{"formula": "clean tungsten (110) surface", "case": "reaction Hf(OtBu)4 → C16H35HfO4* + H* (by C-H scission; Hf(OtBu)4 = tetrakis(tert-butoxo)hafnium) at a full inhibitor layer of acetylacetone (enol) (bound by Hacac → C5H7O2* + ½ H2; 2.7 per nm²), slab cell with a surface area of 1.48 nm²", "xc": "r2SCAN+rVV10", "length of the reacting C–H bond in the transition-state structure [Å]": 1.80, "length of the reacting H–W bond in the transition-state structure [Å]": 1.85, "length of the reacting C–W bond in the transition-state structure [Å]": 2.67}
{"formula": "the gas-phase reaction IrCp(CO)(SMe2) → IrCp(SMe2) + CO", "xc": "a collision-limit estimate on ωB97M-V//PBE0-D3(BJ)", "remark": "not checked against measurements; a ground state's spin is unsure", "log10 of an upper bound on the high-pressure rate constant in s⁻¹ at 200 °C": -11.3, "log10 of an upper bound on the high-pressure rate constant in s⁻¹ at 300 °C": -6.0, "log10 of an upper bound on the high-pressure rate constant in s⁻¹ at 400 °C": -2.4}
{"formula": "interstitial F at the (211) twin boundary in θ-CuAl2", "case": "0.74 nm² per solute atom", "xc": "r2SCAN", "remark": "not checked against measurements", "change in Griffith work of interfacial separation per solute atom (Rice-Wang, negative if embrittling), solute at the energetically preferred site on either fracture surface [eV]": -0.94, "segregation-induced change in ideal work of fracture per unit area, solute at its most stable site on either fracture surface [J/m^2]": -0.20, "E_seg^FS (interstitial in bulk CuAl2 → lowest-energy site on either fracture surface, negative = bound) [eV]": -1.40}
{"formula": "TiN/Al0.67Sc0.33N/TiN stack in short circuit ((0001)-oriented wurtzite film, Ti-terminated (111) electrodes)", "case": "8 cation planes thick, ordered alloy with zigzag chains of the rarer cation, rock-salt TiN strained to fit the film, single domain, with 1/3 N added for each outermost cation at its top interface, polarized away from the top interface, planes counted from the interface that the polarization points away from", "xc": "r2SCAN+rVV10", "remark": "not checked against measurements; the electrode is strained by up to 5.6%; an interface reacted", "out-of-plane polar cation–anion displacement in cation layer 1 [Å]": 0.91, "out-of-plane polar cation–anion displacement in cation layer 2 [Å]": 0.58, "out-of-plane polar cation–anion displacement in cation layer 3 [Å]": 0.55, "out-of-plane polar cation–anion displacement in cation layer 4 [Å]": 0.57, "out-of-plane polar cation–anion displacement in cation layer 5 [Å]": 0.57, "out-of-plane polar cation–anion displacement in cation layer 6 [Å]": 0.56}
{"formula": "gas-phase reaction InH2(SiH3) → InH + SiH4", "xc": "transition-state theory on r2SCAN-D4//PBE0-D3(BJ)", "remark": "not checked against measurements", "base-10 logarithm of the high-pressure limiting rate constant (in s⁻¹) at 200 °C": -2.7, "base-10 logarithm of the high-pressure limiting rate constant (in s⁻¹) at 300 °C": -0.2, "base-10 logarithm of the high-pressure limiting rate constant (in s⁻¹) at 400 °C": 1.6}
{"formula": "Al", "sg": "#225", "case": "interstitial O paired with Ti substituting for Al, 108-site supercell, pair separation 4.33 Å, 1 common host neighbor, O coordinated by 4 Al", "xc": "r2SCAN", "nearest O–Al separation [Å]": 1.87}
{"formula": "gaseous CdO⁺", "case": "doublet, cation of: cadmium monoxide", "xc": "ωB97X-D3(BJ)", "Hirshfeld charge on Cd [e]": 1.15, "Hirshfeld charge on O [e]": -0.14, "Hirshfeld spin density on Cd": -0.11, "Hirshfeld spin density on O": 1.11}
{"formula": "SiCl2F2 adsorbed on the (110) facet of Mo5Si3 with Si as the terminating layer", "xc": "detailed balance with unit sticking on optB88-vdW//rev-vdW-DF2", "remark": "the same calculation in rev-vdW-DF2 missed its lab check on binding energies", "log10 of the thermal desorption rate constant k_des in s⁻¹ at 200 °C": 12.0, "log10 of the thermal desorption rate constant k_des in s⁻¹ at 300 °C": 12.6, "log10 of the thermal desorption rate constant k_des in s⁻¹ at 400 °C": 13.0}